compound, symmetry, system, functional, remark, result
TiO2(B), C2/m, interstitial H, r²SCAN with HSE06 band edges, further charges may be stable, unpaired electrons (charge +1) 0.00; unpaired electrons (charge 0) 1
orthorhombic NiGeS3, Amm2, -, r²SCAN+rVV10, -, layer thickness between outermost nuclei 2.91 Å; layer strain when freed 0.0 %; layer spacing in the crystal 5.99 Å; shortest contact between layers 3.36 Å
tetragonal Ba2Sc2P2O, I4/mmm, -, r²SCAN+rVV10, -, formation energy -1.92 eV/atom
orthorhombic YWC2 (yttrium tungsten carbide), Pnma, "(001) face, C-terminated, with W beneath", r2SCAN, -, work function 4.40 eV
SrPt2Al, R-3m, "(0001) surface, ending in half a plane of Al over Sr", r2SCAN, -, outer atoms move out from slab middle (Al) -0.35 Å
cubic Laves phase YbRh2, -, "(111) face, terminated by a half-occupied layer of Rh, with Yb beneath", r2SCAN, -, surface energy 1.83 J/m2
tetragonal yttrium oxytelluride, I4/mmm, "Te_i defect, in the growth that favours it most", r²SCAN with HSE06 band edges, further charges may be stable, formation energy with Fermi level in mid gap 1.91 eV
CaTi2O4-type magnesium aluminum oxide, -, Al_i defect, HSE06, -, transition level above valence band (+3/+1) 4.82 eV; transition level below conduction band (+3/+1) 2.30 eV
monoclinic Ca3Al2N4 (calcium aluminum nitride), C2/c, "Tb_Ca defect, site 4e at 0 0.1 0.25", HSE06, further charges may be stable; 4f levels left out, transition level above valence band (+1/0) 3.69 eV; transition level below conduction band (+1/0) 0.06 eV
CoRu, Pmma, dilute Sn solute, r2SCAN, it replaces Ru, heat of solution at saturation 0.60 eV; change of volume 6.1 Å³ per solute atom
orthorhombic CaGaO(BO3), Ccc2, "v_B defect, in the growth that favours it most", r²SCAN with HSE06 band edges, -, formation energy with Fermi level at valence band top (charge +3) 1.14 eV; formation energy with Fermi level at valence band top (charge +2) 0.68 eV; formation energy with Fermi level at valence band top (charge +1) 1.90 eV; formation energy with Fermi level at valence band top (charge 0) 4.43 eV; formation energy with Fermi level at valence band top (charge -1) 7.48 eV; formation energy with Fermi level at valence band top (charge -2) 11.27 eV
(GdxY1−x)2Ti2O7 (x = 0.25), Fd-3m, random alloy, r2SCAN, -, formation energy -3.63 eV/atom
orthorhombic C6H6CuN5, Pmmn, "(010) face, terminated by 2 H (out of NH2), with C, H, C, N (out of NH2), CuC2N3, NH2, C, C, H, H, C, C and NH2 beneath, from the bulk band edges", HSE06, -, electron affinity -0.57 eV
V5Se4, C2/m, dilute Cu solute, r2SCAN, it replaces V; with a chemical potential of 0.0 eV for the replaced atom, heat of solution from its element 1.08 eV
monoclinic Sr2TaN3 (strontium tantalum nitride), C2/c, "v_N defect, site 8f at 0.17 0.34 0.37, in the growth that favours it most", r²SCAN with HSE06 band edges, further charges may be stable, formation energy with Fermi level in mid gap 0.28 eV
monoclinic vanadium ditelluride, C2/m, "Va_V^0 defect, V-rich", r²SCAN+rVV10, -, unrelaxed formation energy 3.06 eV; change of net moment -1.4 μB